Simulation summary

Compound, System, Theory, Remark, Result
bare Si(100) p(2×2) surface with tilted dimers, "F atom (in F3S; bonded to S; F-S 1.75 Å; one of 2 alike) of reacted SF6 (split into F3S (on Si) and 3 × F (on Si)), surface coverage 0.85 nm⁻²", r2SCAN on r2SCAN+rVV10 geometries, other products may be lower, "Bader charge of F (ground state) -0.67 e; Bader charge of F (with the core hole, counting its charge) 0.01 e; adsorbate's gain of Bader electrons with the core hole (which overstates the charge transfer) 0.24; range of the initial-state F 1s shifts over the like atoms (highest less lowest) 0.16 eV"
am-Al2O3 with a surface OH concentration of 7.2 per nm², "F atom (bonded to Si, and to Al of the surface) of intact adsorbed SiMe3F, surface coverage 0.90 nm⁻²", r2SCAN on r2SCAN+rVV10 geometries, "one small patch, and a learned potential made the glass; the surface is metastable, as it has a lower form", "Bader charge of F (ground state) -0.89 e; Bader charge of F (with the core hole, counting its charge) -0.08 e; adsorbate's gain of Bader electrons with the core hole (which overstates the charge transfer) 0.08"
bare m-HfO2(-111) surface, "F atom (bonded to Mo; F-Mo 1.82 Å; one of 2 alike) of intact adsorbed MoF6, surface coverage 0.76 nm⁻²", r2SCAN on r2SCAN+rVV10 geometries, "at best metastable, as a reacted form is lower", Bader charge of F (ground state) -0.51 e
low-cristobalite SiO2 (101) facet terminated by single silanols at 4.9/nm², "F atom (bonded to W; accepting an H bond from O; one of 4 alike) of intact adsorbed WOF4, surface coverage 0.61 nm⁻²", r2SCAN on r2SCAN+rVV10 geometries, -, "Bader charge of F (ground state) -0.65 e; Bader charge of F (with the core hole, counting its charge) 0.04 e; adsorbate's gain of Bader electrons with the core hole (which overstates the charge transfer) 0.07; range of the initial-state F 1s shifts over the like atoms (highest less lowest) 0.05 eV"